First-principles data

## hexagonal ScPt3Al2 [P6_3/mmc, No. 194], (10-10) slab, film 7.4 angstroms in thickness
r2SCAN+SOC results
remark: doubtful: it includes the strain energy of another functional's geometry
surface energy: 2.0 J/m2

## triclinic LiBaBiI3Cl3 [P1, No. 1]
DFT (LDA) results
remark: doubtful: it includes the strain energy of another functional's geometry
mixing energy relative to LiBaBiCl6 and LiBaBiI6 in the P312 structure: -21.18 meV/atom